DFT results

crystal & symmetry & case & functional & remark & result & measured \\
\hline
Ga3Al5As7Sb & Cm & neutral Al-on-As antisite (site 6 of 7), 32-atom cell & DFT-LDA & doubtful: the moment doesn't fit the electron count, so bands are partly filled on this k-mesh & theoretical E$_{gap}$ (HOMO-LUMO) 0.000 eV & - \\
ordered MoS$_{1.5}$Te$_{0.5}$ & - & two-dimensional (2D) nanosheet & r2SCAN meta-GGA & doubtful & electron affinity χ 4.75 eV & - \\
InGeS$_{3}$ & P$\bar{3}$1m & two-dimensional (2D) nanosheet, 2 layers & HSE06+D3 & - & electron affinity χ 4.33 eV & - \\
Sn$_{7}$Si$_{5}$ & Cm & - & GGA-PBEsol & - & atomic volume 30.5 A^3/atom & - \\
InMg$_{2}$SrGe(100) surface & I4mm & 9.1 Å film & HSE06 hybrid DFT & - & theoretical band-gap energy 0.00 eV & - \\
coesite (SiO$_{2}$) & - & Li replacing Si (site 1 of 2), 1 in 8 & mBJ & - & theoretical widest band gap in the vicinity of the Fermi level 3.760 eV; theoretical E$_{gap}$ (HOMO-LUMO) 2.575 eV & undoped SiO2 (quartz, P3121): band gap = 9.0 eV (approximate) \\
TlPdYb & P31m & Zn replacing Tl, 1 in 9 & DFT-LDA & doubtful: it includes the strain energy of another functional's geometry & substitution energy E$_{sub}$ 0.10 eV & - \\
Mo$_{2}$CaO$_{6}$ & C2/m & - & mBEEF & - & harmonic average of the effective mass of holes over crystal directions 2.176 m0; maximum site-projected spin moment 0.864 μ_B & - \\
TiNi5Si & P4/mmm & - & DFT-LDA & - & density of states within about 0.4 eV of the Fermi energy 0.385 states/eV per atom & - \\
GaCuTi$_{4}$N$_{2}$ & P$\bar{6}$m2 & - & GGA-PBEsol & - & bulk elastic modulus 170 GPa & - \\
Hg$_{2}$CdS$_{3}$ & Cmc2$_{1}$ & - & HSE06 hybrid DFT & - & theoretical band-gap energy 1.00 eV & - \\
La$_{2}$GeI$_{2}$ & P$\bar{3}$m1 & two-dimensional (2D) nanosheet, 3 layers & MACE-MPA-0+D3(BJ) (machine-learned potential) & - & energy of cleavage 0.30 J m⁻² & - \\